First-principles data

1. ordered PbS0.5Se0.5(1 0 0) (space group Pmn2_1, orthorhombic), 8.6 Å film: MACE-MPA-0 (machine-learned potential) surface energy σ 0.2 J m-2
2. PtPdGeSi (space group P21/m), (001) surface, 6.1 Å film: r2SCAN (remark: doubtful: it includes the strain energy of another functional's geometry) surface energy σ 1.1 J m-2
3. InGaS3 (space group Cm), (010) surface, 7.6 Å film: PBE surface energy σ 0.1 J m-2
4. Ga2AlIn3N6(10-10) (space group P31m, trigonal), 10.1 Å film: r2SCAN (remark: doubtful: it includes the strain energy of another functional's geometry) surface energy σ 1.4 J m-2
5. CoTiZrSi2(1 0 0) (space group I-4m2, tetragonal), 7.6 Å film: PBEsol (remark: doubtful: it includes the strain energy of another functional's geometry) surface energy σ 2.0 J m-2
6. NiSbS(0 0 1) (space group P2_13, cubic), 5.9 Å film: LDA (remark: doubtful: it includes the strain energy of another functional's geometry) surface energy σ 0.9 J m-2
7. NbTiO4(0 1 0) (space group Pnc2, orthorhombic), 4.7 Å film: PBE (remark: doubtful: it includes the strain energy of another functional's geometry) surface energy σ 1.3 J m-2
8. SnPbSSe(11-20) (space group R3m, rhombohedral), 6.4 Å film: PET-MAD-S 1.6 (machine-learned potential) surface energy σ 0.5 J m-2